DFT results

Crystal & Case & Functional & Remark & Result \\
\hline
amorphous indium gallium zinc oxide with an atomic ratio of In:Ga:Zn = 3:2:1 & In atom (bonded to 5 O; to 6 O without the defect; 2.36 Å from the defect) at an O vacancy (charge +2; the missing O was bonded to 4 In; nearest metals In at 2.4 Å, In at 2.4 Å, In at 2.6 Å, In at 2.7 Å and Ga at 3.3 Å) & r²SCAN & not checked against measurements; a learned potential made the glass; includes a lasting rearrangement of the glass; without the cell's charged background, about 0.2 eV higher per unit of positive charge; with the core hole its sign may differ & In 1s binding energy shift without final-state effects, relative to the In average in the defect-free film 0.10 eV; change in the atom's initial-state In 1s binding energy on introducing the defect 0.17 eV \\
silver interstitial in amorphous W50Si20N30 & geometry-optimized from the largest cavities, site average & RPBE on r2SCAN geometries & not checked against measurements; a learned potential made the glass; the glass settled further at some sites & solution energy relative to bulk Ag 1.70 eV \\
argutite (GeO2) & Os substituting for Ge (OsGe), charge +1, spin 3/2, about D2h symmetry, nucleus: Ge with 6 O at 1.85 to 1.90 Å, 3.47 Å from the atom with the most spin, mean of 4 alike & HSE & the ground state is unsure; the isotropic part lacks core polarization & ⁷³Ge A-tensor principal component with the smallest absolute value -0.67 MHz; ⁷³Ge principal hyperfine coupling constant of intermediate magnitude -0.68 MHz; principal ⁷³Ge HFCC of greatest magnitude -1.07 MHz \\
titanium-doped Hf0.25Zr0.75O2 in the polar Pca2_1 phase, Ti on 6.25% of cation sites & at zero stress, single quasirandom Zr23Hf7Ti2O64 supercell without domain walls, tensor axes: 1 long axis, 3 along P (P = 0 in fluorite) & GGA-PBEsol & not checked against measurements & piezoelectric strain constant d33 -2.6 pm/V; piezoelectric strain constant d31 -5.3 pm/V; piezoelectric strain constant d32 -3.1 pm/V; piezoelectric strain constant d15 -5.7 pm/V; piezoelectric strain constant d24 9.1 pm/V; effective piezoelectric coefficient d33,f of a clamped film along c -5.00 pm/V \\